Simulation summary

Ru4CuGa5 in P4/mmm, #123 by TM -> density of states within about 0.2 eV of the Fermi level 0.612 states/eV per atom